With HSE06, we obtain for the Ba2TmInSe5(010) surface (Cmc21) (terminated by Se over InSe, from the bulk band edges) (remark: 4f levels left out) a valence band maximum below the vacuum level of 6.3 eV.

Calculations on a Li–In defect pair (Li_i–In_Ge) in germanium-I with HSE06 (remark: shallow levels aren't counted) yield an only stable charge state of 0 e.

Calculations on the TiNbO4(11-1) surface (Cm) (terminated by 3 O over Nb) with r2SCAN yield a work function Φ of 4.7 eV.

Calculations on Al at the Si position (Al_Si) in monoclinic strontium orthosilicate with HSE06 yield a luminescence band width at 300 K for capture of an electron by the defect with charge 0 of 0.81 eV.

Calculations on the BiSb3S6(10-1) surface (P21/m) (terminated by Sb over S and S) with r2SCAN+rVV10 yield a displacement of surface antimony atoms away from the middle of the slab of -0.10 Å.

With r2SCAN+rVV10, we obtain for CdSnSCl2 (Cmcm) a NN Cd–S separation of 2.55 Å, a NN Sn–S separation of 2.65 Å and a NN Cd–Cl separation of 2.72 Å.

Calculations on TlYI4 (C2/m) with r2SCAN+rVV10 yield an E above hull of 43 meV per atom, a cohesive energy (E_coh) of 3.38 eV/atom, a theoretical density of 5.17 g cm⁻³ and a ΔE_f with SOC of -1.250 eV/atom.

With PBE0, we obtain for a H–N defect pair (H_i–N_O) in cubic scandium(III) oxide (Ia-3) a metastable charge-state transition level (3+/2+) referenced to the VBM of 1.74 eV.

With r2SCAN with HSE06 band edges, we obtain for a Nb self-interstitial (Nb_i) in Nb2Pd3Se8 (Pbam) an unpaired-spin count for q = +3 of 2, an unpaired-spin count for q = +2 of 3 and an unpaired-spin count for q = 0 of 3.

Calculations on the layered perovskite lanthanum dititanate(100) surface (P21) (terminated by TiO2 over TiO, from the bulk band edges) with HSE06 yield a conduction band minimum below the vacuum level of 2.4 eV.

With r2SCAN, we obtain for a Lu–C defect pair (Lu_Hf–C_O) in m-hafnium dioxide an association energy ((C_O-Lu_Hf)³⁺ formed from C_O⁴⁺ + Lu_Hf⁻, positive means attraction) of 1.08 eV, an association energy ((C_O-Lu_Hf)²⁺ formed from C_O³⁺ + Lu_Hf⁻, positive means attraction) of 1.04 eV, an association energy ((C_O-Lu_Hf)⁰ formed from C_O⁺ + Lu_Hf⁻, positive means attraction) of 0.51 eV and an association energy ((C_O-Lu_Hf)³⁻ formed from C_O²⁻ + Lu_Hf⁻, positive means attraction) of -0.85 eV.

Calculations on N at the S position (N_S) in CuGa2AsS2 (I-4m2) with r2SCAN with HSE06 band edges (remark: further charges may be stable) yield an unpaired-spin count for q = 0 of 1 and an unpaired-spin count for q = -1 of 0.00.

With r2SCAN, we obtain for Ag on Zn's site next to a vacancy of Zn in wurtzite ZnO (P63mc) a charge-state transition level (+/0) referenced to the VBM of -0.36 eV, a charge-state transition level (0/-) referenced to the VBM of 0.14 eV, a charge-state transition level (-/2-) referenced to the VBM of 0.71 eV and a charge-state transition level (2-/3-) referenced to the VBM of 1.59 eV.

Calculations on the Mn3Al2Si3(001) surface (P-1) (terminated by half a plane of Si over Mn) with r2SCAN yield a work function Φ of 4.2 eV.

With r2SCAN+rVV10 with HSE06 band edges, we obtain for Li vacancy in Cs2LiScCl6 (R-3m) (in the growth that favours it most) (remark: further charges may be stable) an E_form (E_F at midgap) of -0.13 eV.

Calculations on F at the O position (F_O) in potassium metatitanate (Cmcm) (Wyckoff 8e, x = 0.37, y = 0, z = 0) with r2SCAN with HSE06 band edges yield a charge-state transition level (+/0) referenced to the VBM of 4.26 eV and a charge-state transition level (+/0) under the CBM of 0.93 eV.

With r2SCAN with HSE06 band edges, we obtain for O at the Sb position (O_Sb) in Zn2Si2SbAs3 (C2) (at the allowed chemical potentials that minimize its formation energy) an E_form (E_F at midgap) of 2.36 eV.

Calculations on Co at the In position (Co_In) in AIS (R-3m) (at the allowed chemical potentials that minimize its formation energy) with r2SCAN with HSE06 band edges yield a formation energy E_f of the defect with charge 0 for a Fermi level at the top of the valence band of 0.97 eV.

Calculations on the BaSr5O6(131) surface (C2/m) (terminated by BaSr5O6 over BaSr5O6) with r2SCAN yield an energy of filled surface states above the top of the valence band of 0.20 eV, an unoccupied surface-state position below the conduction band edge of 0.37 eV and an isotropic part of the surface stress tensor (positive for tension) of 1.7 N/m.

With r2SCAN, we obtain for the (11-1) surface of GaRuO4 (P21/c) (ending in O over GaRuO2) a local moment on the ruthenium atoms nearest the surface of 1.11 μB.

Calculations on the Pd5As(11-1) surface (C2/m) (terminated by half a plane of Pd over Pd) with r2SCAN yield an isotropic part of the surface stress tensor (positive for tension) of 1.6 N/m.

With HSE06, we obtain for the Ba3Sc2O5S(001) surface (P4/mmm) (terminated by half a plane of S over Ba, from the bulk band edges) a conduction band minimum below the vacuum level of 1.7 eV.

With HSE06, we obtain for O at the As position (O_As) in CuPt-ordered GaAs0.5P0.5 (R3m) (remark: further charges may be stable) a charge-state transition level (+/-) referenced to the VBM of 1.10 eV and a charge-state transition level (+/-) under the CBM of 0.75 eV.

Calculations on Nd at the Zn position (Nd_Zn) in ordered Mg0.5Zn0.5Se (P3m1) with HSE06 (remark: 4f levels left out) yield a charge-state transition level (+/0) referenced to the VBM of 2.74 eV and a charge-state transition level (+/0) under the CBM of 0.04 eV.

With HSE06, we obtain for the BeZnSi2P4(110) surface (I-4) (terminated by ZnSiP2 over BeSiP2, from the bulk band edges) a conduction band minimum below the vacuum level of 4.0 eV.

Calculations on the A-type dysprosium(III) oxide(01-11) surface (terminated by O over Dy) with r2SCAN yield a γ_surf of 1.1 J m-2.

Calculations on vanadium at the Si position neighboring S at the C position in 4H-silicon carbide with HSE06 (remark: shallow levels aren't counted) yield a max. stable charge state of 3 e and a most negative thermodynamically stable charge state of 0 e.

With HSE06, we obtain for Ge on Cd's site in Cd2GeSiP4 (I-4) (site 2a at 0 0 0) a charge-state transition level (2+/+) referenced to the VBM of 0.94 eV, a charge-state transition level (2+/+) under the CBM of 1.15 eV, a charge-state transition level (+/0) referenced to the VBM of 1.18 eV and a charge-state transition level (+/0) under the CBM of 0.91 eV.

Calculations on a Co interstitial (Co_i) in 2H-molybdenum(IV) sulfide with r2SCAN+rVV10 with HSE06 band edges yield a charge-state transition level (+/0) referenced to the VBM of 0.59 eV, a charge-state transition level (+/0) under the CBM of 0.88 eV, a charge-state transition level (0/-) referenced to the VBM of 0.86 eV and a charge-state transition level (0/-) under the CBM of 0.62 eV.

Calculations on the β-strontium cyanamide(01-12) surface (R-3m) (terminated by N over SrC) with r2SCAN yield a theoretical E_g,surf of 3.35 eV.

With r2SCAN, we obtain for the 1:2 ordered perovskite barium calcium niobate(0001) surface (terminated by half a plane of Ca over Ba, from the bulk band edges) a valence band maximum below the vacuum level of 3.1 eV.

With HSE06, we obtain for the Na2Ba2B10O17(OH)2(10-1) surface (C2) (terminated by OH (out of BOH) over O, BaBO2, B, B (out of BOH) and BO2, from the bulk band edges) a valence band maximum below the vacuum level of 7.3 eV.